Calculated properties

[DFT-r2SCAN] SrCa4O5 in #12, +1.6% (001) biaxial strain, out-of-plane dimension fixed: low-frequency dielectric constant = 17.4
[DFT-PBEsol] Zr2SiGeO8 in #119, (110) plane strained biaxially by -1%: low-frequency dielectric constant = 13.8
[DFT-PBEsol] SrZnOTe in #186, (10-10) plane strained biaxially by -1.5%: low-frequency dielectric constant = 11.5
[DFT-PBEsol] IrAlS in #31 (remark: doubtful): low-frequency dielectric constant = 25.9
[r2SCAN+D3(BJ)-ATM] HgZn3SeTe3 in Pmm2 (remark: doubtful): low-frequency dielectric constant = 12.8
[DFT-PBEsol] NaTlSSe in I212121 (remark: doubtful): low-frequency dielectric constant = 11.4
[DFT-r2SCAN] MgCd3S4 in #25: low-frequency dielectric constant = 8.2
[DFT-r2SCAN] Ca5TeSe4 in Immm, at 1.5 GPa: low-frequency dielectric constant = 11.0